formula	space group	theory	bandgap difference (lowest direct − fundamental, DD-r2SCANH) [eV]
Si$_2$O$_3$(OH)$_2$	Ccc2	DD-r2SCANH	0.23
alpha-LiGaO2	R-3m	DD-r2SCANH with spin-orbit coupling	0.20